First-principles data

compound, symmetry, system, measured, method, remark, CBM depth below vacuum [eV]
AlIn3Se4, P1, "sheet, 2 layers", -, r2SCAN+D3(BJ), doubtful, 3.73
indium iodide InI, No. 63, "two-dimensional crystal, 1 layer thick", -, HSE06@PBE, -, 2.39
zincblende AlP, -, "(110)-oriented surface, t_film = 17.4 Å", -, PBE+D3(BJ), -, 4.58
monoclinic In₂Ge₂O₇, -, "(110)-oriented surface, t_film = 15.9 Å", -, BLYP, -, 5.80
CsCNO, No. 62, "(100)-oriented surface, t_film = 11.7 Å", -, DFT-PBEsol, -, 1.45
ordered Hf₀.₅Ti₀.₅O₂, No. 4, "(100)-oriented surface, t_film = 4.9 Å", -, PBE+U, -, 4.42
Al2CO, P-6m2, "(11-20) surface, 3.5 Å film", -, DFT-PBEsol, -, 3.35
MgSiO₃, No. 12, "(100)-oriented surface, t_film = 15.5 Å", -, HSE06@PBE, -, 2.83
Al₃PAs₂, No. 156, "(112̄0)-oriented surface, t_film = 7.9 Å", -, r2SCAN+D3(BJ), -, 4.18
ordered Cd₀.₂₅Zn₀.₇₅O, No. 156, "(112̄0)-oriented surface, t_film = 6.6 Å", -, DFT (r2SCAN), -, 4.63
rocksalt PbSe, -, "(110)-oriented surface, t_film = 4.3 Å", PbSe (Fm-3m): electron affinity 4.2 eV, revPBE, -, 2.90
ordered InTe₀.₅Se₀.₅, No. 160, "two-dimensional crystal, 2 layers thick", -, HSE06@PBE, doubtful, 4.09